DFT results

- the reaction Mo(CH2CHCH2)(Cp)* → Mo(Cp)* + CH2CHCH2* on Mo(110): harmonic transition-state theory on rev-vdW-DF2 (remark: this method missed its lab check on barriers) log₁₀ of the forward rate constant k_f (s⁻¹) at 200 °C 6.8, log₁₀ of the forward rate constant k_f (s⁻¹) at 300 °C 8.0, log₁₀ of the forward rate constant k_f (s⁻¹) at 400 °C 8.7, log10 of the reverse rate coefficient in s⁻¹ per surface site at 300 °C, for unit coverages of the reacting species 5.5
- the reaction Ru(cymene)(chd)* → Ru(cyclo[CH2CHCHCHCHCH])(cymene)* + H* on Ru(0001) precovered with 0.6 cymene per nm², 1.59 nm² cell, chd: 1,3-cyclohexadiene, cymene: p-cymene: harmonic transition-state theory on r2SCAN+rVV10//rev-vdW-DF2 (remark: the same calculation in rev-vdW-DF2 missed its lab check on clean surfaces' barriers; may be too fast, as any rise to the separated fragments isn't counted) log₁₀ of the forward rate constant k_f (s⁻¹) at 200 °C 3.2, log₁₀ of the forward rate constant k_f (s⁻¹) at 300 °C 5.0, log₁₀ of the forward rate constant k_f (s⁻¹) at 400 °C 6.2